Formula, Symmetry, System, Method, Remark, Result
MoSi2, "P6222, #180", "C40 structure, uniaxial tension along [10-10], all other stress components relaxed", DFT-PBEsol, "treated as a metal, though r2SCAN gives it a small gap", true tensile stress at 14% strain 25.1 GPa; true tensile stress at 15% strain 25.0 GPa; true tensile stress at 16.2% strain 24.7 GPa; true tensile stress at 17.5% strain 23.7 GPa
Cu, "Fm-3m, #225", [211] tensile deformation with full transverse and shear relaxation, RPBE, past the first instability in r2SCAN, true tensile stress at 25% strain 11.2 GPa
WC, P-6m2, "WC-type structure, in uniaxial strain normal to (0001), lateral lattice held", DFT-r2SCAN, past the first instability in r2SCAN, true tensile stress at 15% strain 93.6 GPa; true tensile stress at 18% strain 102.2 GPa; true tensile stress at 21% strain 108.0 GPa; true tensile stress at 24% strain 111.2 GPa; true tensile stress at 27% strain 112.0 GPa; true tensile stress at 30% strain 111.3 GPa
VAl3, "I4/mmm, #139", "tI8 D0₂₂, stretched along [100] under uniaxial stress", RPBE, -, true tensile stress at 1% strain 1.80 GPa; true tensile stress at 2.5% strain 4.45 GPa; true tensile stress at 5% strain 8.66 GPa; true tensile stress at 7.5% strain 12.5 GPa; true tensile stress at 10% strain 15.6 GPa; true tensile stress at 12.5% strain 17.6 GPa
Ge, "Fd-3m, #227", "ordered alloy with C on 1 of 16 Ge sites, charge-neutral Ge15C cell with F-43m symmetry, under [111] uniaxial tensile stress, remaining stresses zero", DFT-PBEsol, -, true tensile stress at 22.5% strain 10.4 GPa
VSi2, "P6222, #180", "C40 structure, uniaxial tension along [0001], all other stress components relaxed", DFT-PBEsol, -, true tensile stress at 1% strain 4.15 GPa; true tensile stress at 2.5% strain 9.85 GPa; true tensile stress at 5% strain 17.9 GPa; true tensile stress at 7.5% strain 24.3 GPa; true tensile stress at 10% strain 29.3 GPa; true tensile stress at 12.5% strain 33.1 GPa
Ni3Si, "Pm-3m, #221", "Cu3Au-type (L1_2), tensile loading in the [110] direction, zero transverse and shear stresses", DFT-r2SCAN, past the first instability in r2SCAN, true tensile stress at 5% strain 11.8 GPa; true tensile stress at 7.5% strain 14.7 GPa; true tensile stress at 8.1% strain 15.2 GPa; true tensile stress at 8.8% strain 15.4 GPa; true tensile stress at 9.3% strain 15.5 GPa; true tensile stress at 10% strain 15.4 GPa
BeO, "P63mc, #186", "wurtzite phase, under uniaxial tensile stress in the [0001] direction", RPBE, -, true tensile stress at 1% strain 4.10 GPa; true tensile stress at 2.5% strain 9.92 GPa; true tensile stress at 5% strain 18.4 GPa; true tensile stress at 7.5% strain 24.5 GPa; true tensile stress at 8.8% strain 25.5 GPa; true tensile stress at 9.4% strain 25.8 GPa
Ni2Si, "Pnma, #62", "Co2Si prototype, b < a < c setting, [001] tensile loading, other stresses relaxed to zero", DFT-PBEsol, -, true tensile stress at 1% strain 2.33 GPa; true tensile stress at 2.5% strain 5.36 GPa; true tensile stress at 5% strain 9.20 GPa; true tensile stress at 7.5% strain 11.7 GPa; true tensile stress at 10% strain 13.1 GPa; true tensile stress at 12.5% strain 13.9 GPa
Ni2Al3, "P-3m1, #164", "D5_13, tensile loading in the [0001] direction under uniaxial stress", DFT-r2SCAN, -, true tensile stress at 15% strain 22.7 GPa; true tensile stress at 17.5% strain 23.8 GPa; true tensile stress at 20% strain 24.4 GPa; true tensile stress at 22.5% strain 24.5 GPa; true tensile stress at 25% strain 24.0 GPa
Ag3Sn, "Pmmn, #59", "D0a, b < c < a, uniaxial tension along [100], other stresses relaxed", DFT-PBEsol, -, true tensile stress at 10% strain 3.17 GPa; true tensile stress at 10.6% strain 3.10 GPa; true tensile stress at 11.2% strain 2.93 GPa; true tensile stress at 12.5% strain 2.50 GPa
Mo, "Im-3m, #229", "ordered alloy with Pt on 1 of 16 Mo sites, charge-neutral Mo15Pt cell with Pm-3m symmetry, uniaxial tensile loading along [100], all other stress components relaxed to zero", RPBE, -, true tensile stress at 1% strain 2.83 GPa; true tensile stress at 2.5% strain 6.72 GPa; true tensile stress at 5% strain 12.3 GPa; true tensile stress at 7.5% strain 16.4 GPa; true tensile stress at 10% strain 18.8 GPa; true tensile stress at 11.2% strain 19.1 GPa
NbAl3, "I4/mmm, #139", "TiAl3-type (D022) structure, pulled in tension along [001] under a constant hydrostatic pressure of 8 GPa, other stresses allowed to relax, with stress and strain zeroed at the pressurized state", DFT-PBEsol, -, true tensile stress at 1% strain 3.06 GPa; true tensile stress at 2.5% strain 7.48 GPa; true tensile stress at 5% strain 14.3 GPa; true tensile stress at 7.5% strain 20.4 GPa; true tensile stress at 10% strain 25.6 GPa; true tensile stress at 12.5% strain 29.9 GPa
AuSn, "P63/mmc, #194", "NiAs-type, uniaxial tension along [0001], other stress components relaxed", RPBE, -, true tensile stress at 1% strain 0.81 GPa; true tensile stress at 2.5% strain 1.85 GPa; true tensile stress at 3.8% strain 2.47 GPa; true tensile stress at 4.4% strain 2.68 GPa; true tensile stress at 5% strain 2.83 GPa; true tensile stress at 6.2% strain 2.92 GPa
W, "Im-3m, #229", "ordered alloy with Cu on 1 of 16 W sites, charge-neutral W15Cu cell with Pm-3m symmetry, uniaxial tensile loading along [100], all other stress components relaxed to zero", DFT-r2SCAN, -, true tensile stress at 13.8% strain 25.4 GPa; true tensile stress at 15% strain 25.3 GPa; true tensile stress at 16.2% strain 24.8 GPa; true tensile stress at 17.5% strain 23.8 GPa
SiC, "P63mc, #186", "6H, tensile loading ∥ [2-1-10], uniaxial stress state", RPBE, -, true tensile stress at 30% strain 52.5 GPa; true tensile stress at 32.5% strain 52.2 GPa; true tensile stress at 35% strain 51.5 GPa; true tensile stress at 37.5% strain 50.4 GPa
InAs, "F-43m, #216", "under uniaxial strain perpendicular to (100), in-plane lattice parameters fixed", RPBE, -, true tensile stress at 1.2% strain 0.77 GPa; true tensile stress at 3% strain 1.89 GPa; true tensile stress at 6% strain 3.62 GPa; true tensile stress at 9% strain 5.19 GPa; true tensile stress at 12% strain 6.59 GPa; true tensile stress at 15% strain 7.83 GPa
Si3N4, P31c, "α-Si3N4-type structure, in tension along [2-1-10], other stresses relaxed", DFT-r2SCAN, -, true tensile stress at 15% strain 47.5 GPa; true tensile stress at 17.5% strain 52.2 GPa; true tensile stress at 18.4% strain 52.9 GPa; true tensile stress at 18.8% strain 53.0 GPa; true tensile stress at 19.1% strain 52.8 GPa